Within LAK on r2SCAN geometries, an O atom (bonded to 1 In, 1 Ga and 1 Zn; 3.49 Å from the defect) at interstitial H (charge +1; as a hydroxyl; nearest metals Ga at 2.4 Å, Ga at 2.6 Å, Zn at 2.7 Å, Zn at 2.9 Å and In at 3.2 Å) in low-density a-InGaZnO₄ model with ρ = 4.75 g·cm⁻³ (remark: such values missed their lab check; a learned potential made the glass) is found to have a nuclear quadrupole coupling constant C_Q of ¹⁷O of 3.90 MHz.